Computed values

1. Pd2Se2Y7 in Imm2, point defect V_Y^× (next to 2 Pd and 2 Se), calculated in a cell of 33 atoms: DFT-PBEsol density of states within about 0.4 eV of the Fermi energy 0.922 states/eV per atom
2. potassium hexabromoiridate (K2IrBr6) in Fm-3m, point defect V_Br^×, 36-atom cell, chemical potentials of the pure elements: DFT-HSE06 (remark: doubtful: it includes the strain energy of another functional's geometry) formation enthalpy 0.40 eV
3. RuBiAs in P21/c, (010) surface, 6.4 Å film: DFT-r2SCAN γ_surf 0.94 J/m²
4. Fe7Ni6Pt in P4/mmm: DFT-HSE06 (remark: doubtful: it relaxed to a cell whose proportions differ from the given one's by over 8%) elastic tensor component C13 132.0 GPa, elastic tensor component C33 268.5 GPa, elastic tensor component C44 70.62 GPa, largest local magnetic moment (spin contribution) 3.455 μB, Poisson's ratio (Voigt–Reuss–Hill average) 0.310
5. Al5NiPd4(110) surface in P4/mmm, film thickness 4.2 Å: DFT-HSE06 (remark: doubtful: it includes the strain energy of another functional's geometry) γ_surf 1.42 J/m²
6. palmierite-type Ba3Nb2O8, point defect Lu_Ba (6-fold site), 1-in-12 replacement: DFT-r2SCAN cell parameter a 6.056 angstrom, cell parameter along the c axis 20.97 angstrom, doped-site bond distance d_avg, averaged over the 6 nearest neighbours 2.290 angstrom, volumetric strain based on volume per atom -1.997 %
7. CoNi2Ru in P-6m2: BEEF-vdW density of states within about 0.2 eV of the Fermi energy 1.346 states/eV per atom, mean Fermi velocity ⟨v_F⟩ 2.524 10⁵ m/s, spin polarisation near the Fermi level -36.25 %, largest local magnetic moment (spin contribution) 1.763 μB
8. ZrV2Ge2 in P4/mbm: DFT-PBEsol density of states within about 0.4 eV of the Fermi energy 0.720 states/eV per atom
9. MoPtTa2 in P4/mmm: DFT-PBEsol V/N 16.4 Å3/atom
10. BiLi6O8Ta in Fmm2: DFT-PBEsol (remark: doubtful) harmonic average of the effective mass of holes over crystal directions 2.500 m₀
11. Au2SbSn(11-20) surface in R3m, film thickness 6.2 Å: DFT-r2SCAN E_vac − E_F 4.54 eV
12. MoNbS6V, point defect Vac_S^× (next to 1 Mo and 2 Nb) in a sheet, 27-atom cell, chemical potentials of the pure elements: PET-OMat-S (machine-learned potential) formation enthalpy 2.60 eV
13. Se3TeZr2 in Cc, two-dimensional (2D) nanosheet, layer number N = 1: rVV10 ionization energy 5.33 eV
14. MgHgZn2Te4 in I-42m: PET-OMat-S+D3(BJ) (machine-learned potential) G_Hill 16.73 GPa, VRH Young's modulus 44.42 GPa, elastic tensor component C11 54.62 GPa, elastic tensor component C12 36.00 GPa, elastic tensor component C13 36.23 GPa, elastic tensor component C33 59.78 GPa
15. Pb2SeTe in R3m, point defect P_Se, 1-in-7 replacement: DFT-r2SCAN substitution energy E_sub 2.11 eV
16. Au2Si2Y in I4/mmm, point defect Sn_Si, 1-in-10 replacement: DFT-r2SCAN substitution energy E_sub 0.60 eV
17. gadolinium ditelluride (GdTe2) in P4/nmm, (100) surface plane, film thickness 6.6 Å: HISS E_vac − E_F 4.50 eV
18. Se2S in P1, neutral Se vacancy (site 2 of 4), 36-atom cell: r2SCAN+D3(BJ) average nearest-neighbor outward relaxation at the defect site -0.469 angstrom, maximum atomic displacement in the host lattice 0.969 angstrom
19. Nb2Cr in I4/mmm, neutral Cr vacancy, 27-atom cell: DFT-r2SCAN density of states within about 0.4 eV of the Fermi energy 1.006 states/eV per atom
20. Mg3MoN3 in Cmcm, (001) surface, 4.4 Å film: DFT-HSE06 E_vac − E_CBM 2.60 eV
21. InSbSn in F-43m: DFT-HSE06 calculated band gap 0.00 eV
22. AuBaScTe3(110) surface in Cmcm, film thickness 12.5 Å: DFT-HSE06 (remark: doubtful: the cells may differ in a second way, such as a distortion that only some of them made, so their differences needn't come from the stated change) calculated band gap 1.55 eV
23. C3Ge5Si4Sn4 in P1, point defect As_Ge (site 1 of 5), 1-in-10 replacement: DFT-PBEsol substitution energy E_sub -0.05 eV
24. S3Se2TeZn6 in P3m1, point defect Li_Zn (site 4 of 6), 1-in-18 replacement: DD-r2SCANH calculated maximum bandgap in the neighbourhood of the Fermi energy 1.716 eV, calculated energy gap between occupied and unoccupied states 0.000 eV